the transition state of the gas-phase protolysis Si(CH3)3(NH2) + NH3 → Si(CH3)2(NH2)2 + CH4, singlet path by ωB97X-D3(BJ) -> Si-C distance (breaking bond) 2.44 Å, Mayer bond order of the scissile silicon–carbon bond 0.54, H-N distance (breaking bond) 1.14 Å, Mayer bond order of the scissile hydrogen–nitrogen bond 0.62, r_Si–N (forming bond) 1.89 Å, Mayer's bond order for the nascent silicon-nitrogen bond 0.68
second intermediate in the aqueous cleavage of the Si-C bond of SiF3-C≡CH (a cluster model of a low-k film, as made or after a plasma) by water, 3 further explicit waters, in pure water, associative path; at this point: adduct by B3LYP-D4/C-PCM -> Si–C distance to the leaving group 1.846 Å, new-bond length d(Si–O) 1.685 Å, ∠(new ligand–central atom–leaving group) 121 degrees
third transition state in the aqueous oxidation of the Si-C bond of Si(OH)F2-CH2SiH3 (a cluster model of SiC or SiCO) by H2O2 with F⁻, 3 further explicit waters, etchant at 1 mol/L, its parts already together, multistep oxidation; at this point: C-O forms, Si-C breaks, O-O breaks and H transfer by B3LYP-D4/C-PCM -> Si–C distance to the leaving group 2.013 Å, absolute value of the imaginary frequency 539 cm⁻¹
first-order saddle point on the gas-phase protolysis pathway from SiClI(CH3)2 + HI to SiClI2CH3 + CH4, singlet path by ωB97X-D3(BJ) -> Si-C distance (breaking bond) 2.15 Å, Mayer bond order of the scissile silicon–carbon bond 0.61, H-I distance (breaking bond) 2.14 Å, Mayer bond order of the scissile hydrogen–iodine bond 0.34, r_Si–I (forming bond) 3.04 Å, Mayer's bond order for the nascent silicon-iodine bond 0.42
the gas-phase ligand exchange SiHCl2CH2CH3 + Zn(C2H5)2 → SiHCl(CH2CH3)2 + Zn(C2H5)Cl by ωB97X-D3(BJ) -> length of the new silicon–carbon bond in the first reaction product 1.86 Å, Mayer bond order of the new Si-C bond in the first product 1.09, partial atomic charge (Hirshfeld) on Si in product 1 0.36 e, Zn–Cl internuclear separation for the new bond in the second-listed product 2.11 Å, Mayer bond order of the new Zn-Cl bond in the second product 1.02, Hirshfeld charge at the Zn center of the second product 0.50 e
transition state of the gas-phase reaction Hf(CH3)2Cp2 + SiH(NH2)3 → HfH(CH3)2Cp + Si(NH2)3(cyclo[CHCHCHCHCH]), singlet path; second reactant: a molecular model of a hydride on nitride; surface modeled: silicon nitride by ωB97X-D3(BJ) (remark: another of the model's groups binds in the highest saddle, which may lie too low) -> r_Si–C (forming bond) 2.20 Å, Mayer's bond order for the nascent silicon-carbon bond 0.58
first intermediate in the aqueous cleavage of the Si-C bond of Si(OH)3-CH2SiH3 (a cluster model of SiC or SiCO) by HF, 6 further explicit waters, etchant at 1 mol/L, dissociative path; at this point: with the bond whole by B3LYP-D4/C-PCM -> Si–C distance to the leaving group 2.220 Å
second transition state in the aqueous cleavage of the Si-C bond of SiF3-CH2CH2SiH3 (a cluster model of SiC or SiCO) by HF2⁻, 3 further explicit waters, etchant at 1 mol/L, associative path; at this point: Si-F forms and H transfer by B3LYP-D4/C-PCM -> Si–C distance to the leaving group 1.890 Å, absolute value of the imaginary frequency 211 cm⁻¹, length of the partially formed Si-F bond 2.226 Å, ∠(incoming group···central atom–leaving group) 178 degrees
first transition state in the aqueous oxidation of the Si-C bond of Si(OH)F2-CH2SiH3 (a cluster model of SiC or SiCO) by H2SO5, 3 further explicit waters, etchant at 1 mol/L, its parts already together, multistep oxidation; at this point: Si-O forms and H transfer by B3LYP-D4/C-PCM -> Si–C distance to the leaving group 1.853 Å, absolute value of the imaginary frequency 232 cm⁻¹, length of the partially formed Si-O bond 1.955 Å, ∠(incoming group···central atom–leaving group) 92 degrees
the reactant complex of the gas-phase silylation Ru(CH2CHCH2)2(cod) + Si2H6 → Ru(CH2CHCH2)(SiH3)(cod) + SiH3CH2CHCH2, singlet; cod: 1,5-cyclooctadiene by ωB97X-D3(BJ) -> r(Si–C) for the bond made in the reaction 2.56 Å, Si-C MBO (bond formed on reaction) 0.20
first transition state in the aqueous cleavage of the Si-C bond of Si(OH)2F-CH3 (a cluster model of a low-k organosilicate) by water (helped by NH3), 3 further explicit waters, etchant at 1 mol/L, associative path; at this point: Si-O forms and H transfer by B3LYP-D4/C-PCM -> Si–C distance to the leaving group 1.873 Å, absolute value of the imaginary frequency 732 cm⁻¹, length of the partially formed Si-O bond 1.979 Å, ∠(incoming group···central atom–leaving group) 87 degrees
transition state of the gas-phase reaction Ru(EtCp)(dmpd) + Si(NH2)4 → Ru(EtCp)(NH2) + Si(NH2)3(CH(C(CH2)(CH3))2), singlet path, step 2 of 2; second reactant: a molecular model of an amino group; surface modeled: silicon nitride; dmpd: 2,4-dimethylpentadienyl by ωB97X-D3(BJ) (remark: another of the model's groups binds in the highest saddle, which may lie too low) -> r(Si–C) for the bond made in the reaction 2.05 Å, Si-C MBO (bond formed on reaction) 0.80
intermediate, Si-C cleavage in Si(OH)3-CH3 by OH⁻ (aq), low-k OSG cluster model, 2 further explicit waters, etchant at 1 mol/L, associative path; at this point: adduct by B3LYP-D4/C-PCM -> Si–C distance to the leaving group 1.887 Å
an intermediate of the gas-phase ligand exchange Pt(CH3)2(cod) + SiH(CH3)3 → PtH(CH3)(cod) + Si(CH3)4, singlet, whose only reacting bonds are the old Pt-C and the new Pt-H; cod: 1,5-cyclooctadiene by ωB97X-D3(BJ) -> r(Si–C) for the bond made in the reaction 3.11 Å, Si-C MBO (bond formed on reaction) 0.03
intermediate in the aqueous cleavage of the Si-C bond of Si(OH)3-CH3 (a cluster model of a low-k organosilicate) by HF, 6 further explicit waters, etchant at 1 mol/L, associative path; at this point: adduct by B3LYP-D4/C-PCM -> Si–C distance to the leaving group 1.863 Å, new-bond length d(Si–F) 1.706 Å, ∠(new ligand–central atom–leaving group) 97 degrees
the intermediate in the aqueous cleavage of the Si-C bond of Si(OH)3-CF3 (a cluster model of a low-k film, as made or after a plasma) by water, 3 further explicit waters, in pure water, associative path; at this point: adduct by B3LYP-D4/C-PCM -> Si–C distance to the leaving group 1.977 Å